Compound & Space group & Method & Result & expt. \\
\hline
BaMgSnS4 & I-4, No. 82 & r2SCAN, averaged at 300 K & mean hole mass 1.36 mₑ & - \\
BaCd2As2 & P-3m1, No. 164 & r2SCAN+rVV10, averaged at 300 K & mean hole mass 0.25 mₑ & - \\
Mg3TeO6 & R-3 & r2SCAN, averaged at 300 K & mean hole mass 6.53 mₑ & - \\
CuZnSn3P5 & P1, No. 1 & r2SCAN+rVV10, averaged at 300 K & mean hole mass 0.33 mₑ & - \\
Sr2GeS4 & P2_1/m, No. 11 & r2SCAN+rVV10, averaged at 300 K & mean hole mass 0.84 mₑ & - \\
CuHgSI & Pmc2_1, No. 26 & r2SCAN+D4, averaged at 300 K & mean hole mass 1.06 mₑ & - \\
LiMg3SiAs & Pmm2 & a calculation of effective masses (r2SCAN on HSE06's structure, without spin-orbit coupling) & mean hole mass 0.42 mₑ; density-of-states mass of the electrons 0.28 mₑ; electron mass in the lightest direction 0.27 mₑ; electron mass in the heaviest direction 0.34 mₑ; electrons' distance to the next band at their edge 0.60 eV; density-of-states mass of the holes 1.37 mₑ & - \\
SrAl2Te4 & I422, No. 97 & r2SCAN+rVV10, averaged at 300 K & mean hole mass 0.58 mₑ & - \\
rhombohedral Al4C3 & R-3m & r2SCAN+rVV10, averaged at 300 K & mean hole mass 1.85 mₑ & - \\
CaCdSn2O6 & Imm2, No. 44 & a calculation of effective masses (r2SCAN on HSE06's structure, without spin-orbit coupling) & mean hole mass 2.75 mₑ; density-of-states mass of the electrons 0.27 mₑ; electron mass in the lightest direction 0.26 mₑ; electron mass in the heaviest direction 0.30 mₑ; electrons' distance to the next band at their edge 2.98 eV; density-of-states mass of the holes 4.77 mₑ & - \\
KSnSb & P3m1, No. 156 & r2SCAN+rVV10, averaged at 300 K & mean hole mass 0.33 mₑ & - \\
ScSI & Pmmn & r2SCAN, averaged at 300 K & mean hole mass 0.48 mₑ & - \\
TlFeSe2 & C2/m & r2SCAN, averaged at 300 K & mean hole mass 1.39 mₑ & - \\
ZnAlSbSe & Pmm2, No. 25 & a calculation of effective masses (r2SCAN on HSE06's structure, without spin-orbit coupling) & mean hole mass 0.30 mₑ; density-of-states mass of the electrons 0.13 mₑ; electron mass in the lightest direction 0.13 mₑ; electron mass in the heaviest direction 0.15 mₑ; electrons' distance to the next band at their edge 0.78 eV; density-of-states mass of the holes 0.81 mₑ & - \\
Ca3SbN & P6_3/mmc, No. 194 & r2SCAN, without spin-orbit coupling, averaged at 300 K & mean hole mass 0.32 mₑ & - \\
ThHfN2Te & I4mm, No. 107 & a calculation of effective masses (r2SCAN on HSE06's structure, without spin-orbit coupling) & mean hole mass 0.46 mₑ; density-of-states mass of the electrons 2.08 mₑ; electron mass in the lightest direction 1.31 mₑ; electron mass in the heaviest direction 1.95 mₑ; electrons' distance to the next band at their edge 1.44 eV; density-of-states mass of the holes 2.04 mₑ & - \\
GaTeCl & P3m1, No. 156 & a calculation of effective masses (r2SCAN on HSE06+D3's structure, without spin-orbit coupling) & mean hole mass 0.66 mₑ; density-of-states mass of the electrons 1.92 mₑ; electron mass in the lightest direction 0.30 mₑ; electron mass in the heaviest direction 1.57 mₑ; electrons' distance to the next band at their edge 1.62 eV; density-of-states mass of the holes 1.43 mₑ & - \\
ilmenite-type ZnSiO3 & - & a calculation of effective masses (r2SCAN on HSE06's structure, without spin-orbit coupling) & mean hole mass 3.37 mₑ; density-of-states mass of the electrons 0.37 mₑ; electron mass in the lightest direction 0.32 mₑ; electron mass in the heaviest direction 0.41 mₑ; electrons' distance to the next band at their edge 3.27 eV; density-of-states mass of the holes 12.87 mₑ & - \\
LaAcO2Te & Cmcm & r2SCAN, averaged at 300 K & mean hole mass 0.61 mₑ & - \\
Cs2GeSe4 & C2/m, No. 12 & r2SCAN+rVV10, averaged at 300 K & mean hole mass 0.92 mₑ & - \\
NaZn2GaTe4 & I-42m, No. 121 & r2SCAN+rVV10, averaged at 300 K & mean hole mass 0.69 mₑ & - \\
As2Te3 & P-3m1, No. 164 & r2SCAN, averaged at 300 K & mean hole mass 0.22 mₑ & As2Te3 (monoclinic, P21/c): hole mass 0.5 m_e (density-of-states) \\
Ag4I3Br & Pm-3m & r2SCAN+rVV10, averaged at 300 K & mean hole mass 0.49 mₑ & - \\
SrSi6N8 & Imm2, No. 44 & r2SCAN, averaged at 300 K & mean hole mass 1.71 mₑ & - \\
Cs2ReI6 & Fm-3m, No. 225 & r2SCAN+rVV10, averaged at 300 K & mean hole mass 1.13 mₑ & - \\
Tl2PtTiS4 & I4/mcm, No. 140 & PBE, averaged at 300 K & mean hole mass 0.731 mₑ & - \\
AgGaSeS & Pmm2 & a calculation of effective masses (r2SCAN on HSE06's structure, without spin-orbit coupling) & mean hole mass 0.71 mₑ; density-of-states mass of the electrons 0.13 mₑ; electron mass in the lightest direction 0.11 mₑ; electron mass in the heaviest direction 0.19 mₑ; electrons' distance to the next band at their edge 2.11 eV; density-of-states mass of the holes 2.61 mₑ & - \\
SbSBr & C2/m, No. 12 & a calculation of effective masses (r2SCAN on HSE06+D3's structure, without spin-orbit coupling) & mean hole mass 1.19 mₑ; density-of-states mass of the electrons 0.47 mₑ; electron mass in the lightest direction in r2SCAN 0.23 mₑ; electron mass in the heaviest direction 0.60 mₑ; electrons' distance to the next band at their edge 1.17 eV; density-of-states mass of the holes 3.17 mₑ & - \\
tetragonal zircon BiVO4 & - & r2SCAN, averaged at 300 K & mean hole mass 0.88 mₑ & - \\
CsSnI2Cl & Pnma, No. 62 & r2SCAN+rVV10, averaged at 300 K & mean hole mass 0.92 mₑ & - \\
PbAl2S4 & Cccm & r2SCAN, averaged at 300 K & mean hole mass 1.13 mₑ & - \\
Sn2SiSe4 & Pc, No. 7 & r2SCAN, averaged at 300 K & mean hole mass 0.33 mₑ & - \\